Formula; Space group; System; Functional; Remark; E_form [eV]
GaAl2P3; C222; neutral Al vacancy (site 3 of 3), 24-atom cell, from the pure elements; PET-OMAD-S (machine-learned potential); -; 4.8
rock-salt lead(II) sulfide; -; V_S^×, 32-atom supercell, Pb-rich conditions; rSCAN; -; 1.1
ReRuB4; #187; V_B^× (site 2 of 2), relative to the pure elements, supercell of 24 atoms; revTPSS; doubtful: it includes the strain energy of another functional's geometry; 2.8
Bi2InSbTe6; -; V_Bi^× (site 2 of 2) in a sheet, relative to the pure elements, supercell of 20 atoms; PBE+D3; doubtful: it includes the strain energy of another functional's geometry; 2.3
Nb5Te4; #87; Nb_i^×, 27-atom supercell, Te-rich conditions; PBEsol; -; 4.1
HfTi2GeO8; #10; Ge_Ti^×, relative to the pure elements, supercell of 24 atoms; RPBE; doubtful: it includes the strain energy of another functional's geometry; 5.1
HfMoSe3Te; #156; Te_Mo^×, relative to the pure elements, supercell of 24 atoms; rev-vdW-DF2; -; 3.9
Co2Ni2SiGe; #6; Co_Ge^× (next to 6 Co and 4 Ni), relative to the pure elements, supercell of 24 atoms; MACE-MPA-0 (machine-learned potential); -; 1.3